DFT results

crystal	space group	functional	result	experiment
Na1 O3 Pb1 Y1	P2_1/m, no. 11	r2SCAN+rVV10	principal component of the electric field gradient at the sodium site 2.21 ×10²¹ V/m²; electric field gradient asymmetry η at the sodium nucleus 0.15; absolute value of the nuclear quadrupole coupling constant of sodium 5.55 MHz; frequency of the uppermost Na NQR line 2.79 MHz; principal component of the electric field gradient at the lead site -29.4 ×10²¹ V/m²; electric field gradient asymmetry η at the lead nucleus 0.21	-
Au2AgIn	Pmmn	DFT-r2SCAN	per-atom electron population of the occupied Au(5d) states 9.7; DOS-weighted average of E − EF over occupied Au 5d states -4.72 eV; per-atom electron population of the occupied Ag(4d) states 9.8; DOS-weighted average of E − EF over occupied Ag 4d states -4.89 eV; per-atom electron population of the occupied In(5s) states 1.4; DOS-weighted average of E − EF over occupied In 5s states -6.14 eV	-
Au6GaGe	P-1	DFT-r2SCAN	unscreened free-carrier plasma energy ħω_p 6.14 eV; smallest eigenvalue of the unscreened plasma frequency tensor 5.40 eV; lowest plasmon energy 10.82 eV; localised surface plasmon Q factor (−ε1/ε2) for 633 nm light 1.0; opaque-surface solar absorptance α_sol 24 %; fraction of daylight transmitted by a 10-nm-thick film 22 %	-
La2GeN	Cmcm	DFT-r2SCAN	calculated bandgap 0.00 eV	-
NiPd3Zn12	P4/mmm	DFT-r2SCAN	electronic density of states at the Fermi level N(EF) 0.29 per eV per atom	-
NbO2	P2/c	DFT-r2SCAN	formation energy per atom -2.71 eV atom⁻¹	NbO2 (I41/a): formation enthalpy -799.3 kJ/mol (298 K)
Bi2 Hg1 Sr2	Cmc2_1, no. 36	DFT-HSE06	calculated bandgap 0.00 eV	-
Cu6 Si1 Zn8	R-3, no. 148	DFT-r2SCAN	average volume per atom 14.0 Å^3/atom	-